DFT results

## Sr2Zn2BiAsF2 in #74
HISS results
remark: doubtful: it includes the strain energy of another functional's geometry
SrZnBiF–SrZnAsF mixing energy (P4/nmm endmembers as reference): 16.58 meV per atom